First-principles data

| compound | space group | system | method | remark | surface energy γ [J/m²] |
|---|---|---|---|---|---|
| YLuO3 | R-3 | (0001) surface, 9.9 Å film | DFT (PBEsol) | - | 1.53 |
| ScCuSe2 | P3m1 | (11-20) surface, 11.7 Å film | r2SCAN+SOC | doubtful: it includes the strain energy of another functional's geometry | 0.58 |
| tetragonal SrGaAlS4(101) | #125 | slab thickness = 9.2 Å | PET-OMat-S (machine-learned potential) | - | 0.60 |
| cubic Hf2C(001) | #227 | slab thickness = 13.8 Å | HSE06 hybrid DFT | doubtful: it includes the strain energy of another functional's geometry | 2.02 |
| orthorhombic MgPb2SSe2(010) | #44 | slab thickness = 5.9 Å | PET-OMat-S (machine-learned potential) | - | 0.07 |
| CaZn2GaSi | I-4m2 | (100) surface, 6.0 Å film | r2SCAN+SOC | - | 0.94 |
| tetragonal Y4ScSe4(110) | #87 | slab thickness = 18.5 Å | SCAN+rVV10 | doubtful: it includes the strain energy of another functional's geometry | 0.94 |
| Mn2SnF6 | P-31m | (11-20) surface, 8.3 Å film | HSE06 hybrid DFT | - | 0.26 |
| Cs2IrCl4Br2 | I4/mmm | (100) surface, 14.8 Å film | DFT (PBEsol) | - | 0.12 |
| tetragonal Ta4VGe3(101) | #140 | slab thickness = 11.1 Å | HSE06 hybrid DFT | doubtful: it includes the strain energy of another functional's geometry | 2.11 |
| cubic MgAg2Cu(110) | #225 | slab thickness = 11.1 Å | DFT-LDA | doubtful: it includes the strain energy of another functional's geometry | 1.22 |
| tetragonal La5Au(110) | #123 | slab thickness = 5.3 Å | r2SCAN meta-GGA | - | 0.73 |
| tetragonal WCo8(001) | #139 | slab thickness = 5.2 Å | HSE06 hybrid DFT | doubtful: it includes the strain energy of another functional's geometry | 1.93 |
| rhombohedral Ba2IrNiZn6(11-20) | #166 | slab thickness = 13.2 Å | r2SCAN meta-GGA | - | 0.97 |
| orthorhombic Zr4N(110) | #64 | slab thickness = 8.4 Å | r2SCAN meta-GGA | - | 2.33 |
| tetragonal Sc2BiO2(101) | #139 | slab thickness = 7.0 Å | HSE12 | doubtful: it includes the strain energy of another functional's geometry | 0.96 |